TiRhNiCu (space group Pmmm), on the lattice of HfRhNiCu by GGA-PBEsol => lowest zone-center optical phonon frequency (negative if imaginary) 128.3 cm-1